Relaxed structures from a DFT study of N on Si's site at the Si core of the basal 90° Shockley partial in SiC (P63mc)

They can include metastable forms and reference structures, such as a clean host or a free molecule. Learned potentials proposed many of the starting structures, and made any amorphous part.

The host after the guest has left (448 C and 448 Si atoms), relaxed in r2SCAN:
896
Lattice="19.5304 -20.1947 -1.4829 17.7455 20.1947 1.5496 0 0 12.3107" pbc="T T T"
C 7.007 -2.983 -0.077
Si 5.329 -2.256 -0.09
C 19.132 -17.959 0.014
Si 20.924 -17.34 -0.002
C 15.713 -15.404 0.021
C 21.002 -15.446 0.013
Si 17.485 -14.786 0.021
Si 22.791 -14.826 0.012
C 17.511 -12.894 0.03
C 22.823 -12.922 0.031
Si 15.748 -12.26 0.034
Si 21.051 -12.283 0.032
Si 26.393 -12.318 0.048
C 10.429 -10.419 0.027
C 15.739 -10.384 0.044
C 21.052 -10.389 0.044
Si 13.964 -9.771 0.042
Si 19.273 -9.754 0.047
Si 24.616 -9.756 0.046
C 8.644 -7.958 0.008
Si 10.415 -7.359 0.04
C 31.786 -5.279 0.032
Si 6.929 -4.857 -0.027
C 33.718 -2.792 0.027
C 28.115 -2.679 0.047
Si 31.952 -2.098 0.038
C 26.397 -10.402 0.05
C 13.937 -7.894 0.054
C 19.243 -7.86 0.058
C 24.603 -7.842 0.053
C 29.965 -7.823 0.051
Si 15.691 -7.252 0.061
Si 21.013 -7.232 0.057
Si 26.385 -7.194 0.054
C 10.406 -5.51 0.064
C 15.636 -5.37 0.079
C 20.954 -5.342 0.067
C 26.359 -5.282 0.06
Si 12.132 -4.817 0.083
Si 17.383 -4.724 0.077
Si 22.722 -4.702 0.065
Si 28.151 -4.612 0.05
C 12.078 -2.932 0.128
C 17.269 -2.832 0.091
C 22.607 -2.808 0.075
Si 15.475 -2.215 0.11
Si 20.786 -2.193 0.079
Si 26.232 -2.112 0.088
C 15.255 -0.33 0.136
C 20.591 -0.308 0.084
C 26.026 -0.227 0.131
C 32.391 -0.237 0.086
Si 18.779 0.323 0.094
Si 24.14 0.362 0.091
Si 10.315 -2.408 0.158
Si 13.429 0.282 0.19
C 9.896 -0.575 0.456
C 8.309 -0.561 1.109
Si 7.886 -2.394 1.448
C 2.936 -0.317 1.448
C 29.733 -0.217 1.351
Si 4.764 0.292 1.388
C 4.95 2.183 1.449
Si 6.788 2.767 1.449
C 23.67 -15.472 1.546
Si 7.763 -7.356 1.541
C 7.774 -5.5 1.526
C 4.431 -2.877 1.462
Si 2.707 -2.213 1.474
Si 29.214 -2.065 1.507
Si 28.21 2.996 1.521
C 6.83 4.675 1.501
C 28.206 4.852 1.546
Si 10.428 10.441 1.544
C 15.79 12.324 1.538
C 21.096 12.281 1.54
Si 17.577 12.939 1.537
Si 22.868 12.882 1.54
Si 12.226 12.999 1.529
C 17.632 14.832 1.522
C 22.902 14.76 1.52
Si 14.082 15.508 1.522
Si 19.426 15.454 1.515
C 19.548 17.351 1.49
Si 17.806 18.003 1.502
Si 18.265 -17.322 1.551
C 18.344 -15.431 1.558
Si 14.849 -14.764 1.56
Si 20.125 -14.807 1.554
C 14.866 -12.883 1.569
C 20.159 -12.909 1.567
C 25.494 -12.948 1.58
Si 13.099 -12.264 1.57
Si 18.392 -12.275 1.571
Si 23.718 -12.298 1.573
C 13.09 -10.4 1.578
C 18.39 -10.387 1.582
C 23.724 -10.394 1.583
Si 11.312 -9.809 1.571
Si 16.614 -9.756 1.585
Si 21.941 -9.756 1.584
Si 27.29 -9.753 1.591
C 11.298 -7.947 1.58
C 16.583 -7.868 1.597
C 21.919 -7.853 1.594
C 27.289 -7.828 1.591
Si 13.048 -7.295 1.595
Si 18.345 -7.238 1.598
Si 23.696 -7.218 1.593
Si 29.073 -7.178 1.591
C 13.012 -5.422 1.618
C 18.284 -5.352 1.612
C 23.649 -5.32 1.6
C 29.084 -5.25 1.581
Si 9.536 -4.92 1.605
Si 14.744 -4.748 1.622
Si 20.041 -4.715 1.608
Si 25.427 -4.659 1.599
Si 30.915 -4.652 1.585
C 14.645 -2.855 1.648
C 19.921 -2.823 1.615
C 25.331 -2.759 1.61
C 30.999 -2.756 1.578
Si 18.117 -2.2 1.628
Si 23.48 -2.17 1.61
Si 34.663 -2.169 1.573
C 17.921 -0.314 1.635
C 23.263 -0.287 1.612
C 34.927 -0.278 1.596
Si 21.443 0.334 1.613
Si 36.715 0.342 1.568
Si 31.503 0.395 1.568
C 10.516 2.087 1.649
C 15.946 2.206 1.634
C 21.27 2.224 1.602
C 31.626 2.295 1.558
C 26.472 2.366 1.593
Si 12.31 2.773 1.643
Si 17.711 2.84 1.616
Si 23.014 2.863 1.59
Si 33.398 2.904 1.566
C 12.244 4.677 1.6
C 17.624 4.729 1.593
C 22.94 4.748 1.577
Si 8.635 5.288 1.563
Si 14.028 5.338 1.596
Si 19.39 5.364 1.585
Si 24.686 5.408 1.562
Si 29.965 5.467 1.572
C 8.642 7.219 1.556
C 13.997 7.247 1.575
C 19.345 7.257 1.571
C 24.655 7.282 1.562
C 29.962 7.332 1.58
Si 12.209 7.872 1.568
Si 17.563 7.884 1.571
Si 22.879 7.883 1.566
Si 28.186 7.918 1.57
C 12.207 9.788 1.551
C 17.55 9.777 1.557
C 22.859 9.757 1.559
Si 15.774 10.419 1.553
Si 21.09 10.393 1.555
Si 26.397 10.372 1.565
C 9.553 -3.09 1.669
Si 12.863 -2.258 1.675
Si 16.109 0.313 1.661
C 12.578 -0.374 1.757
Si 26.693 0.521 1.781
Si 10.707 0.187 1.892
Si 7.495 0.205 2.758
Si 28.86 0.53 2.816
C 5.623 -0.362 2.896
C 7.007 -2.983 3.001
Si 5.329 -2.256 2.988
Si 2.08 0.323 3.001
C 7.694 2.104 2.977
C 2.256 2.215 3.014
Si 4.069 2.826 2.997
Si 5.941 5.331 3.042
C 16.887 17.371 3.046
C 19.114 -17.961 3.088
Si 20.914 -17.342 3.074
C 15.702 -15.412 3.099
C 20.996 -15.449 3.088
Si 17.477 -14.791 3.098
Si 22.788 -14.827 3.088
C 17.507 -12.899 3.108
C 22.821 -12.923 3.107
Si 15.744 -12.267 3.11
Si 21.049 -12.285 3.108
Si 26.393 -12.318 3.125
C 10.429 -10.423 3.106
C 15.738 -10.388 3.12
C 21.052 -10.39 3.119
C 26.398 -10.402 3.127
Si 13.963 -9.773 3.119
Si 19.272 -9.755 3.122
Si 24.617 -9.754 3.123
C 8.644 -7.96 3.085
C 13.937 -7.896 3.132
C 19.243 -7.86 3.134
C 24.606 -7.838 3.13
C 29.968 -7.831 3.129
Si 10.416 -7.36 3.118
Si 15.69 -7.253 3.138
Si 21.013 -7.232 3.134
Si 26.39 -7.188 3.129
C 10.407 -5.51 3.141
C 20.953 -5.342 3.143
C 26.369 -5.269 3.13
C 31.798 -5.308 3.128
Si 6.929 -4.857 3.051
Si 22.719 -4.701 3.138
Si 28.165 -4.587 3.106
C 22.598 -2.807 3.14
C 33.723 -2.797 3.115
C 28.156 -2.606 3.069
Si 26.205 -2.092 3.147
Si 31.954 -2.141 3.121
C 20.578 -0.305 3.149
C 32.256 -0.253 3.134
Si 34.053 0.364 3.118
C 23.881 2.25 3.136
C 34.227 2.254 3.108
C 29.04 2.378 3.053
Si 9.552 2.693 3.142
Si 20.371 2.848 3.141
Si 25.585 2.964 3.117
Si 30.791 2.952 3.093
C 9.537 4.628 3.12
C 14.943 4.715 3.139
C 20.289 4.734 3.125
C 25.562 4.822 3.106
C 30.83 4.824 3.104
Si 11.328 5.301 3.131
Si 16.718 5.358 3.13
Si 22.047 5.373 3.117
Si 27.319 5.451 3.09
C 11.317 7.226 3.11
C 16.676 7.257 3.113
C 22.005 7.259 3.107
C 27.306 7.314 3.104
Si 9.535 7.866 3.095
Si 14.889 7.882 3.111
Si 20.227 7.881 3.108
Si 25.528 7.896 3.105
C 9.537 9.788 3.083
C 14.881 9.784 3.095
C 20.208 9.766 3.096
C 25.512 9.76 3.103
Si 13.102 10.43 3.088
Si 18.437 10.408 3.094
Si 23.739 10.377 3.096
C 13.116 12.348 3.074
C 18.45 12.305 3.08
C 23.736 12.252 3.083
Si 20.229 12.918 3.076
Si 14.91 12.96 3.076
C 20.28 14.808 3.059
C 14.959 14.857 3.064
Si 22.063 15.42 3.051
Si 16.767 15.474 3.06
C 15.636 -5.37 3.156
Si 12.132 -4.818 3.161
Si 17.383 -4.723 3.154
C 12.079 -2.932 3.205
C 17.269 -2.831 3.168
Si 10.316 -2.408 3.235
Si 15.476 -2.215 3.187
Si 20.779 -2.189 3.15
C 15.256 -0.329 3.212
C 25.826 -0.237 3.238
Si 18.773 0.324 3.165
Si 24.043 0.358 3.179
C 13.252 2.175 3.192
C 18.616 2.217 3.154
Si 15.026 2.823 3.17
Si 13.43 0.282 3.267
C 9.897 -0.575 3.534
C 8.31 -0.561 4.187
C 29.599 -0.221 4.445
C 4.43 -2.877 4.54
Si 7.887 -2.394 4.525
C 2.936 -0.318 4.525
Si 4.764 0.291 4.465
C 4.95 2.182 4.526
Si 6.788 2.766 4.526
Si 18.259 -17.321 4.628
C 23.669 -15.472 4.622
C 18.343 -15.429 4.634
Si 14.847 -14.765 4.64
Si 20.124 -14.806 4.63
C 14.865 -12.883 4.647
C 20.159 -12.908 4.644
Si 13.097 -12.267 4.645
Si 18.393 -12.272 4.647
Si 23.718 -12.298 4.649
Si 11.313 -9.81 4.648
Si 7.763 -7.357 4.618
C 7.775 -5.5 4.604
C 29.076 -5.252 4.646
Si 2.706 -2.213 4.553
Si 29.172 -2.076 4.592
Si 36.674 0.344 4.646
Si 31.377 0.402 4.636
C 31.601 2.284 4.634
Si 33.375 2.895 4.643
Si 28.181 3.004 4.6
C 6.83 4.675 4.579
C 28.197 4.854 4.625
Si 8.635 5.287 4.641
Si 29.963 5.451 4.644
C 8.642 7.219 4.634
C 19.346 7.257 4.649
C 24.653 7.284 4.649
Si 12.21 7.872 4.647
Si 17.563 7.884 4.649
Si 22.878 7.883 4.646
Si 28.186 7.912 4.648
C 12.209 9.787 4.631
C 17.549 9.777 4.636
C 22.858 9.757 4.637
Si 10.429 10.438 4.622
Si 15.773 10.419 4.633
Si 21.09 10.393 4.633
Si 26.397 10.37 4.643
C 15.789 12.324 4.621
C 21.095 12.281 4.618
Si 17.576 12.94 4.618
Si 22.868 12.882 4.618
Si 12.232 12.985 4.617
C 17.63 14.834 4.605
C 22.902 14.76 4.598
Si 14.085 15.499 4.606
Si 19.424 15.455 4.595
C 19.543 17.352 4.572
Si 17.798 18.003 4.586
C 18.013 19.898 4.589
C 25.494 -12.948 4.657
C 13.09 -10.402 4.654
C 18.39 -10.386 4.657
C 23.723 -10.395 4.658
Si 16.615 -9.756 4.66
Si 21.94 -9.757 4.66
Si 27.289 -9.754 4.668
C 11.298 -7.947 4.657
C 16.583 -7.868 4.673
C 21.916 -7.855 4.67
C 27.287 -7.829 4.667
Si 13.049 -7.295 4.672
Si 18.345 -7.238 4.674
Si 23.693 -7.221 4.669
Si 29.07 -7.179 4.661
C 13.012 -5.422 4.695
C 18.284 -5.351 4.688
C 23.641 -5.325 4.674
Si 9.537 -4.92 4.682
Si 14.745 -4.748 4.7
Si 20.041 -4.713 4.684
Si 25.417 -4.67 4.666
Si 30.903 -4.649 4.664
C 9.554 -3.09 4.746
C 14.647 -2.855 4.726
C 19.922 -2.82 4.692
C 25.302 -2.778 4.659
C 30.969 -2.749 4.657
Si 18.118 -2.198 4.705
Si 23.454 -2.168 4.678
Si 34.635 -2.166 4.663
C 17.922 -0.312 4.713
C 23.179 -0.29 4.694
C 34.848 -0.272 4.677
Si 16.109 0.313 4.739
Si 21.401 0.333 4.694
C 10.517 2.087 4.727
C 15.945 2.206 4.712
C 21.257 2.226 4.684
C 26.429 2.396 4.654
Si 12.311 2.773 4.72
Si 17.71 2.839 4.694
Si 22.999 2.868 4.676
C 12.245 4.677 4.678
C 17.624 4.729 4.672
C 22.935 4.751 4.66
Si 14.028 5.337 4.673
Si 19.39 5.364 4.663
Si 24.681 5.411 4.655
C 13.997 7.247 4.653
C 29.963 7.32 4.654
Si 12.863 -2.257 4.753
C 12.579 -0.374 4.835
Si 26.552 0.54 4.804
Si 10.708 0.187 4.97
Si 7.496 0.205 5.835
Si 28.66 0.545 5.841
C 5.624 -0.362 5.972
Si 20.918 -17.34 6.148
Si 6.93 -4.857 6.128
C 7.008 -2.983 6.078
C 28.071 -2.685 6.101
Si 5.33 -2.256 6.065
Si 2.075 0.324 6.071
C 7.694 2.104 6.054
C 2.253 2.215 6.088
C 29.033 2.356 6.126
Si 4.067 2.825 6.072
Si 5.94 5.33 6.119
C 20.28 14.809 6.137
Si 22.063 15.42 6.129
Si 16.76 15.479 6.144
C 16.869 17.379 6.132
C 19.121 -17.957 6.161
C 15.721 -15.383 6.181
C 20.999 -15.446 6.164
Si 17.489 -14.776 6.177
Si 22.789 -14.827 6.164
C 17.514 -12.887 6.186
C 22.822 -12.922 6.183
Si 15.748 -12.26 6.186
Si 21.05 -12.283 6.184
Si 26.393 -12.318 6.202
C 10.429 -10.422 6.184
C 15.739 -10.384 6.195
C 21.052 -10.39 6.196
C 26.396 -10.403 6.204
Si 13.964 -9.772 6.195
Si 19.273 -9.753 6.198
Si 24.614 -9.757 6.201
C 8.645 -7.959 6.163
C 13.937 -7.895 6.209
C 19.242 -7.859 6.21
C 24.599 -7.845 6.207
C 29.962 -7.824 6.206
Si 10.416 -7.359 6.195
Si 15.691 -7.252 6.215
Si 21.012 -7.233 6.21
Si 26.38 -7.199 6.206
C 10.407 -5.51 6.219
C 15.637 -5.369 6.234
C 20.951 -5.342 6.22
C 26.347 -5.289 6.202
C 31.774 -5.275 6.221
Si 12.133 -4.817 6.238
Si 17.384 -4.723 6.232
Si 22.717 -4.703 6.216
Si 28.134 -4.616 6.166
C 17.272 -2.83 6.247
C 22.596 -2.809 6.221
C 33.671 -2.769 6.206
Si 20.777 -2.189 6.232
Si 26.149 -2.12 6.187
Si 31.876 -2.096 6.222
C 20.565 -0.305 6.242
Si 23.986 0.351 6.24
Si 33.981 0.383 6.216
C 18.612 2.217 6.236
C 23.875 2.247 6.218
C 34.215 2.264 6.188
Si 9.552 2.693 6.219
Si 15.027 2.822 6.249
Si 20.367 2.848 6.224
Si 25.595 2.935 6.211
Si 30.789 2.942 6.175
C 9.537 4.628 6.197
C 14.943 4.715 6.217
C 20.287 4.735 6.206
C 25.565 4.803 6.2
C 30.825 4.818 6.183
Si 11.328 5.301 6.208
Si 16.718 5.357 6.209
Si 22.044 5.373 6.2
Si 27.318 5.443 6.176
C 11.317 7.226 6.188
C 16.676 7.257 6.191
C 22.004 7.259 6.188
C 27.305 7.308 6.185
Si 9.535 7.866 6.173
Si 14.888 7.882 6.189
Si 20.226 7.881 6.187
Si 25.529 7.896 6.187
C 9.537 9.788 6.161
C 14.88 9.784 6.175
C 20.208 9.766 6.174
C 25.513 9.759 6.183
Si 13.101 10.431 6.172
Si 18.437 10.408 6.172
Si 23.739 10.376 6.175
C 13.114 12.349 6.165
C 18.45 12.305 6.159
C 23.737 12.251 6.16
Si 20.229 12.919 6.155
Si 14.908 12.963 6.161
C 14.953 14.863 6.155
C 12.079 -2.932 6.283
Si 10.316 -2.408 6.313
Si 15.477 -2.215 6.266
C 15.258 -0.329 6.291
C 25.722 -0.268 6.252
C 32.1 -0.204 6.268
Si 13.431 0.282 6.345
Si 18.767 0.324 6.251
C 13.252 2.175 6.27
C 9.897 -0.575 6.612
C 8.31 -0.561 7.264
C 28.379 -0.228 7.537
Si 4.764 0.292 7.539
C 4.431 -2.877 7.616
Si 7.887 -2.394 7.603
Si 2.708 -2.212 7.627
C 2.936 -0.317 7.595
C 4.949 2.183 7.601
Si 6.788 2.766 7.603
C 19.54 17.354 7.649
Si 18.283 -17.311 7.707
C 23.67 -15.471 7.699
C 18.356 -15.42 7.713
Si 20.133 -14.801 7.708
Si 14.866 -14.737 7.721
C 14.872 -12.864 7.726
C 20.164 -12.904 7.722
C 25.494 -12.948 7.735
Si 13.099 -12.263 7.722
Si 18.399 -12.265 7.725
Si 23.718 -12.299 7.727
C 13.089 -10.398 7.731
C 18.392 -10.381 7.736
C 23.722 -10.397 7.737
Si 11.313 -9.807 7.725
Si 16.615 -9.753 7.737
Si 21.939 -9.758 7.738
Si 27.287 -9.754 7.745
C 11.298 -7.946 7.735
C 21.914 -7.857 7.747
C 27.281 -7.831 7.745
Si 7.763 -7.356 7.696
Si 13.049 -7.295 7.749
Si 23.689 -7.225 7.747
Si 29.064 -7.175 7.739
C 7.775 -5.499 7.681
C 29.05 -5.248 7.724
Si 25.412 -4.679 7.746
Si 30.848 -4.587 7.745
C 25.299 -2.783 7.744
C 30.836 -2.612 7.747
Si 34.629 -2.157 7.737
Si 28.876 -2.064 7.677
C 34.857 -0.265 7.734
Si 36.679 0.348 7.709
Si 26.607 0.374 7.738
C 26.496 2.275 7.723
C 31.648 2.376 7.738
Si 33.41 2.935 7.732
Si 28.208 2.973 7.686
C 6.83 4.675 7.656
C 22.936 4.748 7.741
C 28.201 4.834 7.706
Si 8.635 5.287 7.718
Si 19.389 5.364 7.743
Si 24.685 5.402 7.737
Si 29.962 5.455 7.721
C 8.642 7.219 7.711
C 13.996 7.247 7.73
C 19.344 7.257 7.728
C 24.654 7.278 7.729
C 29.961 7.323 7.73
Si 12.208 7.872 7.725
Si 17.563 7.884 7.727
Si 22.879 7.881 7.725
Si 28.186 7.913 7.726
C 12.206 9.788 7.711
C 17.549 9.777 7.714
C 22.859 9.756 7.715
Si 10.427 10.441 7.699
Si 15.773 10.42 7.712
Si 21.091 10.392 7.711
Si 26.398 10.371 7.721
C 15.79 12.325 7.7
C 21.097 12.28 7.696
Si 17.576 12.941 7.696
Si 22.869 12.881 7.695
Si 12.222 13.002 7.703
C 17.629 14.836 7.683
C 22.903 14.759 7.675
Si 14.063 15.52 7.691
Si 19.424 15.456 7.673
Si 17.793 18.005 7.663
C 18.003 19.899 7.654
C 16.583 -7.866 7.751
Si 18.345 -7.238 7.753
C 13.012 -5.421 7.773
C 18.285 -5.351 7.767
C 23.637 -5.329 7.753
Si 9.537 -4.92 7.76
Si 14.745 -4.748 7.777
Si 20.043 -4.714 7.764
C 9.554 -3.09 7.823
C 14.647 -2.855 7.804
C 19.925 -2.821 7.775
Si 12.864 -2.257 7.831
Si 18.12 -2.199 7.786
Si 23.454 -2.173 7.761
C 17.922 -0.313 7.798
C 23.19 -0.294 7.789
Si 16.109 0.313 7.821
Si 21.408 0.331 7.785
C 10.517 2.087 7.805
C 15.945 2.206 7.792
C 21.26 2.224 7.766
Si 12.31 2.773 7.798
Si 17.709 2.839 7.775
Si 23.004 2.864 7.757
C 12.244 4.677 7.756
C 17.623 4.729 7.751
Si 14.028 5.337 7.751
C 12.579 -0.374 7.912
Si 31.428 0.532 7.922
Si 10.708 0.187 8.048
Si 7.495 0.205 8.912
C 5.622 -0.362 9.048
Si 29.26 0.548 8.975
Si 5.33 -2.255 9.142
Si 2.081 0.325 9.143
C 7.693 2.104 9.131
Si 4.069 2.827 9.149
C 19.137 -17.955 9.242
Si 20.927 -17.337 9.228
C 21.004 -15.443 9.244
Si 22.792 -14.825 9.243
C 8.644 -7.957 9.24
Si 6.93 -4.856 9.206
C 7.008 -2.983 9.155
C 28.025 -2.742 9.236
C 2.257 2.217 9.164
C 29.083 2.395 9.214
Si 5.941 5.331 9.196
C 9.536 9.79 9.239
Si 13.099 10.435 9.249
Si 18.438 10.408 9.249
C 18.452 12.305 9.235
C 23.737 12.251 9.238
C 13.111 12.357 9.24
Si 20.231 12.918 9.231
Si 14.906 12.969 9.236
C 20.282 14.808 9.213
C 14.948 14.87 9.227
Si 22.064 15.42 9.206
Si 16.757 15.482 9.219
C 16.863 17.382 9.206
C 15.74 -15.362 9.258
Si 17.503 -14.764 9.255
C 17.521 -12.879 9.263
C 22.824 -12.921 9.263
Si 15.753 -12.254 9.266
Si 21.052 -12.282 9.264
Si 26.393 -12.318 9.281
C 10.428 -10.419 9.26
C 15.741 -10.38 9.275
C 21.052 -10.389 9.276
C 26.396 -10.402 9.283
Si 13.964 -9.771 9.274
Si 19.273 -9.753 9.278
Si 24.612 -9.76 9.279
C 13.937 -7.894 9.287
C 19.242 -7.859 9.29
C 24.595 -7.85 9.285
C 29.96 -7.817 9.283
Si 10.416 -7.359 9.273
Si 15.691 -7.252 9.293
Si 21.012 -7.233 9.29
Si 26.374 -7.205 9.286
C 10.407 -5.509 9.297
C 15.637 -5.37 9.312
C 20.954 -5.343 9.3
C 26.335 -5.301 9.287
C 31.764 -5.246 9.281
Si 12.132 -4.817 9.316
Si 17.384 -4.724 9.31
Si 22.721 -4.704 9.299
Si 28.118 -4.64 9.265
C 17.271 -2.832 9.325
C 22.607 -2.81 9.311
C 33.672 -2.768 9.274
Si 15.477 -2.215 9.344
Si 20.785 -2.192 9.316
Si 26.16 -2.142 9.287
Si 31.885 -2.057 9.298
C 20.582 -0.307 9.331
C 25.858 -0.267 9.309
Si 18.775 0.323 9.335
Si 24.065 0.349 9.308
Si 34.08 0.384 9.306
C 13.251 2.175 9.348
C 18.616 2.216 9.316
C 23.903 2.239 9.289
C 34.254 2.276 9.267
Si 9.552 2.693 9.297
Si 15.026 2.822 9.327
Si 20.371 2.847 9.303
Si 25.636 2.89 9.271
Si 30.827 3.025 9.268
C 9.536 4.628 9.275
C 14.942 4.715 9.295
C 20.287 4.733 9.284
C 25.58 4.772 9.265
C 30.84 4.873 9.269
Si 11.328 5.301 9.286
Si 16.717 5.358 9.287
Si 22.045 5.371 9.277
Si 27.325 5.438 9.251
C 11.316 7.225 9.265
C 16.674 7.258 9.268
C 22.003 7.257 9.265
C 27.307 7.305 9.262
Si 9.535 7.867 9.251
Si 14.887 7.883 9.267
Si 20.226 7.88 9.264
Si 25.531 7.895 9.263
C 14.878 9.786 9.252
C 20.209 9.765 9.252
C 25.514 9.759 9.26
Si 23.74 10.376 9.252
C 12.079 -2.932 9.36
Si 10.316 -2.408 9.391
C 15.256 -0.33 9.37
C 32.298 -0.196 9.385
Si 13.43 0.282 9.423
C 9.896 -0.575 9.689
C 8.309 -0.561 10.342
C 28.527 -0.222 10.609
Si 4.764 0.292 10.617
C 4.432 -2.877 10.693
Si 7.886 -2.394 10.681
Si 2.708 -2.212 10.704
C 2.935 -0.317 10.673
C 4.949 2.183 10.679
Si 6.788 2.767 10.681
C 6.83 4.675 10.734
Si 19.425 15.455 10.748
C 19.545 17.353 10.723
Si 17.8 18.005 10.735
C 18.015 19.901 10.719
Si 18.287 -17.312 10.787
C 23.671 -15.471 10.778
C 18.357 -15.422 10.792
Si 20.134 -14.801 10.788
Si 14.866 -14.741 10.796
C 14.872 -12.866 10.803
C 20.164 -12.904 10.801
C 25.495 -12.948 10.814
Si 13.1 -12.26 10.803
Si 18.398 -12.267 10.806
Si 23.718 -12.298 10.806
C 13.09 -10.396 10.81
C 18.392 -10.382 10.817
C 23.722 -10.396 10.817
Si 11.312 -9.807 10.803
Si 16.615 -9.753 10.818
Si 21.94 -9.757 10.817
Si 27.288 -9.753 10.824
C 11.298 -7.945 10.812
C 16.583 -7.866 10.83
C 21.916 -7.855 10.827
C 27.284 -7.829 10.824
Si 7.763 -7.356 10.774
Si 13.049 -7.295 10.827
Si 18.345 -7.238 10.832
Si 23.693 -7.222 10.827
Si 29.067 -7.175 10.823
C 7.774 -5.499 10.759
C 18.285 -5.352 10.845
C 23.644 -5.325 10.835
C 29.058 -5.246 10.813
Si 9.537 -4.92 10.837
Si 20.043 -4.715 10.842
Si 25.421 -4.671 10.837
Si 30.861 -4.589 10.82
C 30.865 -2.613 10.821
Si 34.657 -2.16 10.803
Si 28.922 -2.067 10.756
C 34.94 -0.271 10.815
Si 36.722 0.347 10.79
Si 26.744 0.392 10.808
C 21.275 2.222 10.84
C 26.524 2.279 10.804
C 31.699 2.427 10.806
Si 23.02 2.859 10.827
Si 28.226 2.983 10.758
Si 33.448 2.961 10.805
C 12.244 4.677 10.833
C 17.623 4.729 10.828
C 22.942 4.743 10.814
C 28.209 4.843 10.785
Si 8.635 5.288 10.796
Si 14.027 5.338 10.829
Si 19.389 5.364 10.82
Si 24.692 5.394 10.801
Si 29.965 5.472 10.806
C 8.642 7.22 10.789
C 13.996 7.247 10.808
C 19.344 7.257 10.805
C 24.657 7.273 10.799
C 29.962 7.335 10.813
Si 12.208 7.872 10.802
Si 17.562 7.885 10.804
Si 22.881 7.879 10.8
Si 28.185 7.918 10.803
C 12.205 9.789 10.786
C 17.549 9.777 10.79
C 22.861 9.755 10.792
Si 10.427 10.444 10.777
Si 15.774 10.42 10.787
Si 21.092 10.392 10.788
Si 26.397 10.373 10.798
C 15.791 12.325 10.773
C 21.097 12.28 10.773
Si 17.578 12.94 10.77
Si 22.869 12.882 10.772
Si 12.217 13.016 10.771
C 17.632 14.834 10.755
C 22.903 14.76 10.753
Si 14.062 15.526 10.761
C 13.012 -5.421 10.851
Si 14.745 -4.748 10.855
C 9.553 -3.089 10.901
C 14.645 -2.855 10.881
C 19.924 -2.823 10.853
C 25.326 -2.768 10.856
Si 12.863 -2.258 10.908
Si 18.119 -2.2 10.864
Si 23.479 -2.175 10.852
C 17.922 -0.315 10.875
C 23.272 -0.292 10.869
Si 16.109 0.312 10.898
Si 21.448 0.331 10.862
Si 31.566 0.573 10.948
C 10.516 2.087 10.882
C 15.946 2.206 10.869
Si 12.31 2.773 10.876
Si 17.71 2.839 10.851
C 12.577 -0.374 10.99
Si 10.707 0.187 11.125
Si 7.494 0.206 11.991
Si 29.458 0.579 11.988
C 5.62 -0.362 12.127
Si 2.088 0.324 12.228
C 7.693 2.104 12.209
C 2.26 2.217 12.245
Si 4.071 2.827 12.229
C 0.283 -0.296 12.261
C 34.26 2.268 12.344
C 29.082 2.387 12.281
Si 25.635 2.911 12.341
Si 30.827 3.016 12.336
C 25.58 4.787 12.334
C 30.842 4.868 12.348
Si 5.941 5.331 12.275
Si 22.047 5.37 12.35
Si 27.325 5.447 12.324
C 11.316 7.226 12.342
C 16.675 7.258 12.346
C 22.004 7.257 12.34
C 27.307 7.312 12.338
Si 9.535 7.867 12.328
Si 14.887 7.883 12.344
Si 20.227 7.88 12.341
Si 25.53 7.897 12.336
C 9.536 9.79 12.316
C 14.879 9.786 12.328
C 20.209 9.765 12.329
C 25.513 9.76 12.335
Si 13.1 10.434 12.321
Si 18.438 10.407 12.326
Si 23.74 10.377 12.329
C 18.452 12.304 12.311
C 23.736 12.252 12.316
C 13.113 12.355 12.305
Si 20.23 12.918 12.308
Si 14.908 12.965 12.307
C 20.282 14.808 12.29
C 14.955 14.863 12.293
Si 22.064 15.42 12.284
Si 16.764 15.477 12.292
C 16.882 17.373 12.276
Si 34.131 0.371 12.361
C 13.251 2.175 12.426
C 18.619 2.216 12.389
C 23.913 2.243 12.365
Si 9.552 2.693 12.375
Si 15.026 2.823 12.404
Si 20.375 2.847 12.375
C 9.536 4.628 12.353
C 14.942 4.715 12.372
C 20.289 4.733 12.358
Si 11.328 5.301 12.364
Si 16.717 5.358 12.364
